[binary-encounter-Bethe (BEB) theory on Hartree-Fock orbitals with an ωB97M-V threshold] gaseous Sr(allyl), name: (allyl)strontium (remark: not checked against measurements): electron-impact ionization rate coefficient (Maxwellian electrons, kT = 2 eV) = 6.8e-15 m³/s, electron-impact ionization rate coefficient (Maxwellian electrons, kT = 3 eV) = 2.1e-14 m³/s, electron-impact ionization rate coefficient (Maxwellian electrons, kT = 5 eV) = 6e-14 m³/s, electron-impact ionization rate coefficient (Maxwellian electrons, kT = 10 eV) = 1.6e-13 m³/s
[r²SCAN+rVV10] Pt(111) slab, initially bare, with O surface coverage of 7.5 atoms per square nanometre, A = 0.80 nm² per surface cell (remark: a rebuilt layer, which a real surface needn't reach; r2SCAN+rVV10's magnetism here may be an artefact): mean Bader charge (added O bonded to 3 Pt) = -0.80 e, mean O-Pt bond length (added O bonded to 3 Pt) = 2.006 Å
[GGA-PBEsol] substitutional Pb at the Σ5(310)[001] symmetric tilt grain boundary in fcc Cu, GB coverage: 1 Pb/(0.20 nm²), loading: tension along the GB normal, T: 0 K, lateral lattice: fixed, bicrystal: 40 sites, min. width: 3.6 Å, GB spacing: 12 Å (remark: not checked against measurements; usually a few % past an instability): ideal tensile strength (the highest normal stress) = 12.9 GPa
[rev-vdW-DF2] reaction RhCp(CO)2* → Rh(cyclo[CCHCHCHCH])(CO)2* + H* on Rh(111) precovered with 3.8 NH per nm², lateral cell area: 1.57 nm²: C-H distance in the transition state (breaking bond) = 1.58 Å, magnitude of the transition state's imaginary frequency (rigid slab) = 699 cm-1, net Bader charge on the adsorbate in the transition state = -0.42 e, zero-point correction to the forward barrier = -0.18 eV
[RPBE//r²SCAN+rVV10] α-cristobalite SiO₂(101) with 2.4 -OSi(CH3)3 nm⁻² and 2.4 OH nm⁻², etch step (*O)Si(CH3)3 + FNO(g) → (*O)SiF(CH3)2 + CH3(NO)(g) (FNO replacing CH3), A = 1.63 nm² per surface cell (remark: not checked against measurements): adsorption energy before reaction (negative if bound) = 0.04 eV, reaction energy (from the separated reactants to the separated products) = -1.74 eV, reaction energy (from the separated reactants to the separated products, at the best site found) = -2.19 eV
[optB88-vdW//rev-vdW-DF2] reaction NiCp2(g) + 4 SiH3Cl(g) → NiSi2(s) + 2 CpH(g) + 2 SiCl2(g) + 5 H2(g) (remark: this method missed its lab check, putting depositions too far uphill): electronic reaction energy = 0.61 eV, reaction free energy with each gas at 1 bar (200 °C) = -1.82 eV, reaction free energy with each gas at 1 bar (300 °C) = -2.29 eV, reaction free energy with each gas at 1 bar (400 °C) = -2.76 eV
[HSE06 on r²SCAN geometries] amorphous InGaZnO₄ generated with a cooling rate of 3 K/ps, In atom (bonded to 6 O at 2.10 to 2.59 Å), quenched structure 1, no defects (remark: such values missed their lab check, which had only other elements; a learned potential made the glass): quadrupole coupling C_Q of ¹¹⁵In = -274 MHz
[rev-vdW-DF2] C impurity at the coincidence-matched Ir(111)/bilayer-graphene heterointerface, 1 solute per 0.83 nm², 13:16 surface-cell coincidence, twist 13.9°, graphene strain -0.5% and -0.5% (remark: the same calculation in r2SCAN missed its lab check; an idealized interface, with no sites tried inside the graphene): Rice-Wang change in the work of separation per solute atom (negative if embrittling) (solute on the graphene fracture surface) = 5.94 eV
[r²SCAN+rVV10] CH₃F adsorbed on OH-terminated amorphous HfO₂ (6.7 OH nm⁻²), adsorbed without dissociation, 0.84/nm² (remark: one small patch, and a learned potential made the glass): deformation energy of the surface = 0.09 eV, deformation energy of the adsorbate = 0.01 eV, interaction energy of the deformed adsorbate and surface = -0.74 eV, nonlocal dispersion term of the adsorption energy = -0.23 eV, zero-point energy change on adsorption = 0.04 eV, highest harmonic wavenumber of the adsorbate = 3152 cm-1
[scalar-relativistic PBE0] an isolated pair of neutral Zr and Re atoms, lowest electronic state found, relative to the separate atoms (remark: not checked against measurements; lacks spin-orbit coupling, which matters here): interaction energy (1.8 Å apart) = -1.300 eV, interaction energy (2 Å apart) = -3.327 eV
[HSE06] interstitial N in a stack of orthorhombic Hf0.5Zr0.5O2 between TiN(111) electrodes with 5.6 more O per nm², 1.4 Å from the electrode's outer plane at interface 2, 6.3×10¹³ per cm² (remark: one site in one model; the defect moves or rebonds away from this site; run without spin; not checked against measurements): formation energy at the electrode's Fermi level (against N2 molecules) = -1.52 eV
[RPBE + harmonic transition-state theory on rescaled rev-vdW-DF2 geometries and vibrations] inward diffusion of H at the Si-terminated tetragonal WSi2(112) surface, the most weakly bound atom of an adsorbed layer of 9.7 H atoms/nm² (8 per cell), with the others left on the surface, from its most stable site up to 2.15 Å deep to that 2.15 to 4.3 Å deep, no tunneling (remark: not checked against measurements): log10 of the rate constant in s⁻¹ (200 °C) = 10.0, log10 of the rate constant in s⁻¹ (300 °C) = 10.6, log10 of the rate constant in s⁻¹ (400 °C) = 11.0